DFT results

compound & case & functional & remark & result \\
\hline
aqueous oxidation of the Si-Si bond of SiH2(NH2)-SiH3 (a cluster model of silicon-rich nitride) by peracetic acid & 3 further explicit waters, etchant at 1 mol/L, multistep oxidation & ωB97M-V/SMD//B3LYP-D4 & this method missed its lab check & Gibbs free energy of the intermediate (adduct) relative to the separated reactants at 25 °C -19.1 kJ mol⁻¹; Gibbs energy of the second transition state relative to the separated reactants, 2 Si-O bonds form, Si-Si breaks and O-O breaks, 25 °C 25.9 kJ mol⁻¹; Gibbs energy ΔG of the post-reactive complex relative to the reactants at infinite separation (25 °C) -559.2 kJ mol⁻¹ \\
aqueous cleavage of the Si-O bond of SiF3-OSO2OH (a cluster model of SiO2 in sulfuric acid) by HF with H3O⁺ & 3 further explicit waters, etchant at 1 mol/L, its parts already together, associative path & r²SCAN-D4/SMD//B3LYP-D4 & this method missed its lab check & Gibbs free energy of the intermediate (adduct) relative to the separated reactants at 25 °C -30.9 kJ mol⁻¹ \\